First-principles data

compound, case, method, remark, result
amorphous phase of Si3N4, "reaction Si-N + HCl → Si-Cl + H-N of one molecule with one Si-N bond, one bond chosen for a low-lying TS, d(Si–N) = 1.65 Å, ∠Si–N–Si = 118° and 132° from this bond, 4 N on the attacked Si, 3 Si on the leaving N", r2SCAN on r2SCAN+rVV10 geometries, the same calculation in r2SCAN+rVV10 missed its lab check on reaction energies; a learned potential made the glass; the molecule falls apart with no barrier; the attacked bond doesn't fully break, "reaction energy ΔE referenced to the isolated molecule and the bare glass, negative if favorable 0.33 eV"
reaction Ru(chd)(CO)* → Ru(CO)* + chd* on Ru(10-15), "chd: 1,3-cyclohexadiene", rev-vdW-DF2, this method puts whole depositions too far uphill, ΔE_rxn (species adsorbed separately) -0.29 eV
Ni(CH2CHCH2)2* → Ni(CH2CHCH2)(CH2CHCH)* + H* on Al/Ni-terminated NiAl(110), -, optB88-vdW//rev-vdW-DF2, this method puts whole depositions too far uphill, ΔE_rxn (species adsorbed separately) -0.31 eV
the reaction Si3H8* + Cl* → SiH3SiH2SiH2* + HCl* on Ni/Si-terminated NiSi(111), -, r2SCAN+rVV10//rev-vdW-DF2, not checked against measurements, ΔE_rxn (species adsorbed separately) 0.69 eV
clean W(110), "reaction [C4H3N]H* + MoCl5 → [C4H3N]MoCl4* + HCl at a full inhibitor layer of pyrrole (bound by pyrrole → C4H4N* + ½ H2; 4.7 per nm²), simulation cell cross-section 1.48 nm²", r2SCAN+rVV10, not checked against measurements, "reaction energy to the adsorbed products, relative to the separated reactants -1.50 eV"
reaction TiCpCl2* + AlH(CH3)2Cl* → Ti(CH3)CpCl2* + AlH(CH3)Cl* on Al-terminated Al3Ti(110), -, optB88-vdW//rev-vdW-DF2, this method puts whole depositions too far uphill, ΔE_rxn (species adsorbed separately) 0.56 eV
surface reaction MoO2(CH3)Br(ads) + H(ads) → MoO2Br(ads) + CH4(ads) on Mo(111), -, optB88-vdW//rev-vdW-DF2, this method puts whole depositions too far uphill, ΔE_rxn (species adsorbed separately) -0.04 eV
amorphous SiO2 with 4.1 OH/nm², "reaction O-H* + Hf(OiPr)4 → O-Hf(OiPr)3* + iPrOH (Hf(OiPr)4 = tetraisopropoxohafnium) at a full inhibitor layer of acetic acid (bound by AcOH + OH* → C2H3O2* + H2O; 3.4 per nm²), less one molecule per cell,, simulation cell cross-section 1.45 nm²", ωB97M-V//r2SCAN+rVV10, not checked against measurements; one patch of a glass that a learned potential made; the slab has a lower form, "reaction energy to the adsorbed products, relative to the separated reactants -1.92 eV"
CCCCC* → CCC* + C2* on Si-terminated PtSi(011) (b < a < c), -, RPBE//rev-vdW-DF2, not checked against measurements; the surface itself rearranges, ΔE_rxn (species adsorbed separately) 1.58 eV
the reaction Ti(NH3)CpCl3* → TiCpCl3* + NH3* on N/Ti-terminated TiN(100), -, optB88-vdW//rev-vdW-DF2, this method puts whole depositions too far uphill, ΔE_rxn (species adsorbed separately) 0.06 eV
surface reaction Ir(CH2CHCH2)(ads) + O(ads) → Ir(CH2CHCH)(ads) + OH(ads) on Ir(111), -, RPBE//rev-vdW-DF2, this method puts whole depositions too far uphill, ΔE_rxn (species adsorbed separately) 0.79 eV
reaction O2* → 2 O* on Mo/Si-terminated tetragonal MoSi2(110), -, r2SCAN+rVV10//rev-vdW-DF2, not checked against measurements, ΔE_rxn (species adsorbed separately) -4.33 eV
amorphous SiO2 with one OH group per six Si atoms (Si36O75H6 model), "reaction Si-O + NH3 → Si-NH2 + H-O of one molecule with one Si-O bond, representative scissile bond of 1.61 Å, attacked Si center 4-fold coordinated by O, departing O 2-fold by Si with a bond angle of 156°", rev-vdW-DF2 on r2SCAN+rVV10 geometries, the same calculation in r2SCAN+rVV10 missed its lab check on reaction energies; the glass is a bond-switching model, "reaction energy ΔE referenced to the isolated molecule and the bare glass, negative if favorable 0.99 eV"
*CF2C(O)O → *CFC(O)O + *F over Cu(111), -, r2SCAN+rVV10//rev-vdW-DF2, not checked against measurements, ΔE_rxn (species adsorbed separately) -0.02 eV
reaction Hdmap* → dmap* + H* on Ni(111), "Hdmap: 1-dimethylamino-2-propanol, dmap: 1-dimethylamino-2-propoxide", optB88-vdW//rev-vdW-DF2, not checked against measurements, ΔE_rxn (species adsorbed separately) -0.81 eV
SiHCl2* dissociation to SiHCl* + Cl* over the Ru/Si-terminated CsCl-type RuSi(110) slab, -, r2SCAN+rVV10//rev-vdW-DF2, not checked against measurements, ΔE_rxn (species adsorbed separately) 0.67 eV
reaction TiCpCl3* + H* → TiCpCl2* + HCl* on Al-terminated γ-TiAl(110), -, r2SCAN+rVV10//rev-vdW-DF2, this method puts whole depositions too far uphill; the energy of spin polarization is rev-vdW-DF2's; the slab's lower magnetic state isn't used, ΔE_rxn (species adsorbed separately) 0.84 eV
elementary step Ti(CH3)2(ads) + H(ads) → Ti(CH3)(ads) + CH4(ads) on C54-TiSi2(111) with Si termination, -, optB88-vdW//rev-vdW-DF2, this method puts whole depositions too far uphill, ΔE_rxn (species adsorbed separately) -0.52 eV
amorphous HfO2 with 6.7 F/nm², "ligand transfer F* + Si(CH3)3(NMe2) → NMe2* + SiF(CH3)3, which hands NMe2 to a top Hf atom (originally bonded to 5 F and 1 O), 1.19 nm^2 surface supercell", HSE06-D3(BJ)//r2SCAN+rVV10, "not checked against measurements; one patch of a glass that a learned potential made; the product has a lower form; the surface is metastable, as it has a lower form", "net reaction energy including product desorption, relative to the separated reactants -0.03 eV; energy change on desorption of the gaseous product 0.48 eV"
elementary step MoO(NH3)(OH)* → MoO(NH3)* + OH* on the Mo/N termination of β-Mo2N(001), -, r2SCAN+rVV10//rev-vdW-DF2, this method puts whole depositions too far uphill, ΔE_rxn (species adsorbed separately) 1.07 eV
AlI4(ads) → AlI3(ads) + I(ads) on Al-terminated θ-phase CuAl2(001), -, optB88-vdW//rev-vdW-DF2, this method puts whole depositions too far uphill; an adsorbate has partly split, ΔE_rxn (species adsorbed separately) -0.01 eV
amorphous carbon-doped silicon oxide (SiCOH) with a methyl/Si molar ratio of one third (represented by Si30C10O55H30), "reaction Si-CH3 + H2 → Si-H + CH4 of one molecule with one Si-CH3 bond, attack on Si bonded to 3 O and 1 C, cleaving one 1.83 Å bond to C that carries 3 H and 1 Si, at 107°, 112° and 113° to that bond, site chosen for low TS energy", PBE0-D3(BJ) on r2SCAN+rVV10 geometries, the same calculation in r2SCAN+rVV10 missed its lab check on reaction energies; the glass is a bond-switching model, "net reaction energy (zero at infinitely separated molecule and glass, byproduct evolved as free gas, exothermic negative) -0.10 eV"
amorphous TiO2 with 4.1 OH/nm², "reaction O-H* + Ru(EtCp)2 → O-Ru(EtCp)* + EtCpH (Ru(EtCp)2 = bis(ethylcyclopentadienyl)ruthenium) at a full inhibitor layer of acetic acid (bound by AcOH + OH* → C2H3O2* + H2O; 4.1 per nm²), less one molecule per cell,, simulation cell cross-section 1.46 nm²", r2SCAN+rVV10, not checked against measurements; one patch of a glass that a learned potential made; the separated products may be too high, energy of the separated products relative to the separated reactants 1.67 eV
Si0.5Ge0.5(100) 2×1 with a single F bonded to each dimer atom, "etch step F(g) → F (on the site's own Ge), with the surface's Ge-F parted (the first reaction of F• near the Ge-Si back bond of (*Si)GeF3; once the site has reacted with 2 F2), bonded neighbors of one Ge in the initial state: F (1.70 Å), F (1.74 Å), F (1.75 Å), Si (2.38 Å), lateral cell area 1.22 nm²", HSE06-D3(BJ)//r2SCAN+rVV10, not checked against measurements; its electronic state is in doubt; one random arrangement of the alloy, reaction energy referenced to the separated reactants -3.28 eV
dissociation of C2H6* into C2H5* and H* on the Si-terminated TiSi(210) surface (lattice parameters b < c < a), -, rev-vdW-DF2, not checked against measurements, ΔE_rxn (species adsorbed separately) 0.46 eV
amorphous Al2O3 with 7.2 OH/nm², "reaction [C5H7O2]* + Mo(C6H6)2 → [C5H7O2]Mo(C6H6)* + C6H6 at a full inhibitor layer of acetylacetone (enol) (bound by Hacac + OH* → C5H7O2* + H2O; 3.6 per nm²), less one molecule per cell,, simulation cell cross-section 1.11 nm²", r2SCAN+rVV10, not checked against measurements; a structure isn't fully relaxed; one patch of a glass that a learned potential made; the slab has a lower form, "reaction energy to the adsorbed products, relative to the separated reactants 0.47 eV; energy of the separated products relative to the separated reactants 0.78 eV"